- tetragonal Mn2KP2 (I4/mmm), double counting: fixed, kelvin: 600: PBEsol+DMFT at 600 K with a fixed double counting magnetic-ion share of the DMFT DOS at the gap edge where that share is smaller (0 if gapless or if a wide band sets the gap) 0.0 %
- Li2Ba2BeAs4 (Ibam): r2SCAN+rVV10 formation energy from the elements -0.90 eV atom⁻¹